DFT results

MnAs2O7 (space group P2_1, No. 4) was studied in r2SCAN+U (remark: the magnetic order is undecided), where its magnetization M equals 0.00 Bohr magnetons per atom.
Within DFT-PBE, Ag2Se (space group Fd-3m) is found to have a magnetization M of 0.00 Bohr magnetons per atom.